Simulation summary

Compound & Symmetry & Functional & Density [g cm⁻³] & Energy above the convex hull of competing phases [meV atom⁻¹] & Cohesive energy of the solid [eV/atom] & Fermi-level density of states [per eV per atom] \\
\hline
CoVSe$_{2}$ & P-4m2 & DFT-r2SCAN & 5.16 & 107 & 4.22 & 0.43 \\